Calculations on a free-standing (100) film of 8 cation layers cut from tetragonal (P42/nmc) HfO2 (indexed on a 3.6 × 3.6 × 5.2 Å cell, with 3 NH3 taken up on each face per 37 Å² cell) with r2SCAN+rVV10 (remark: not checked against measurements; some molecules are loosely bound and turn easily; sensitive to the arrangement of H) yield an average Bader charge of 3-fold cation-coordinated oxygen at the lower-vacuum-level surface of -1.31 e, an average cation–OH bond length for OH coordinated to 2 cations on the lower-vacuum-level face of 2.23 Å and a mean Bader charge on OH coordinated to 2 cations on the lower-vacuum-level side of -0.71 e. Calculations on a slab model of the orthorhombic Pca21 Hf₀.₅Zr₀.₅O₂ (110) surface (free-standing, 8 cation layers) (polar axis c, Hf and Zr in alternate planes, with 3 NH3 taken up on each face per 37 Å² cell) with r2SCAN+rVV10 (remark: not checked against measurements) yield an average Bader charge of 3-fold coordinated surface O of -1.32 e, an avg. M–OH bond length (surface OH, bound to 1 cation) of 2.07 Å and an avg. OH Bader charge (at the surface, bound to 1 cation) of -0.72 e.